{"compound": "tungstenite (tungsten disulfide)", "space_group": "P6_3/mmc", "system": "tungsten–sulfur divacancy, 2H polytype, at the measured lattice, charge 0, atom: W with 5 S at 2.28 to 2.42 Å, 2.3 Å from the defect", "method": "HSE06 ΔSCF on r2SCAN geometries", "remark": "such values missed their lab check, which had only other elements", "W 4f core-level shift relative to the perfect crystal [eV]": 0.14}
{"compound": "2H-tungsten diselenide", "system": "Se-site O paired with Se-site Cl, 2H polytype, at the measured lattice, charge +1, atom: W with 1 O at 2.06 Å, 1 Cl at 2.49 Å and 4 Se at 2.52 Å, 2.1 Å from the defect", "method": "HSE06 ΔSCF on r2SCAN geometries", "remark": "such values missed their lab check, which had only other elements", "W 4f core-level shift relative to the perfect crystal [eV]": 0.97}
{"compound": "a-HfO2 on monolayer WSe2", "system": "W atom (bonded to 5 Se at 2.47 to 2.55 Å; 2.6 Å from the defect's centre; 3.0 Å into the monolayer WSe2 from the interface) at a Se vacancy (charge -2; 1.6 Å into the monolayer WSe2 from the interface) in a stack", "method": "r2SCAN ΔSCF on HSE06+D3(BJ) geometries", "remark": "atoms' shifts narrowly missed their lab check; one small model of the interface", "core-level W 4f binding-energy shift (relative to the mean line inside the monolayer WSe2 without the defect) [eV]": -1.24}
{"compound": "W(110)/m-HfO2(010)/W(110) stack with 5.6 extra O atoms per nm²", "system": "W atom (bonded to 1 O at 2.17 Å and 10 W at 2.68 to 3.21 Å; bonded to the added O; 4.4 Å into the electrode from the electrode's outer plane) at interstitial O (3.5 Å into the electrode from the electrode's outer plane) in a stack", "method": "r2SCAN ΔSCF", "remark": "atoms' shifts narrowly missed their lab check; one small model of the interface", "defect-induced shift in the W 4f binding energy of the same atom [eV]": 0.28}
{"compound": "metal-insulator-metal stack (amorphous Al2O3, W(110) electrodes, O excess of 6.2 atoms/nm²)", "system": "W atom (bonded to 2 O at 2.03 to 2.17 Å and 8 W at 2.62 to 3.20 Å; 4.6 Å from the defect's centre; in the electrode's outer plane) at Cl on O's site (1.8 Å into the amorphous Al2O3 from the electrode's outer plane) in a stack", "method": "LAK ΔSCF on r2SCAN geometries", "remark": "atoms' shifts narrowly missed their lab check; one small model of the interface; the stack has a lower, rebuilt form; includes a wider rearrangement of the stack; atoms move off their sites", "defect-induced shift in the W 4f binding energy of the same atom [eV]": -0.58}